Computed values

crystal  space group  case  method  remark  log₁₀ K_pair at 100 °C (dilute-limit equilibrium ratio of pair concentration to the product of isolated-solute concentrations, all per host atom)  log₁₀ K_pair at 400 °C (dilute-limit equilibrium ratio of pair concentration to the product of isolated-solute concentrations, all per host atom)
copper (Cu)  Fm3̄m, cubic  substitutional-interstitial Mg-B pair (Mg on the Cu site), supercell size: 108 sites  PBEsol on rescaled r2SCAN geometries  not checked against measurements; the lone B has another site of nearly the same energy; only an order of magnitude, with no vibrational entropy  3.4  2.3